Simulation summary

At the rev-vdW-DF2 level, C2H2 adsorbed on Si-terminated MnP-type RhSi(011) (axes b < a < c) (remark: this method missed its lab check) shows an adsorbate binding energy (negative = attractive) of -2.19 eV and a formation energy relative to CH₄(g) and H₂(g) of 2.31 eV.

At the rev-vdW-DF2//r²SCAN+rVV10 level, the reaction [C4H10N]* + Ru(tmm)(CO)3 → [C4H10N]Ru(tmm)(CO)2* + CO (Ru(tmm)(CO)3 = tricarbonyl(trimethylenemethane)ruthenium) at a full inhibitor layer of butylamine (bound by BuNH2 → C4H10N* + ½ H2; 5.6 per nm²), less one molecule per cell, on bare (100) face of TiN (surface cell area 1.78 nm²) (remark: not checked against measurements) shows a ΔEr for forming the adsorbed products from the non-interacting reactants of 1.59 eV.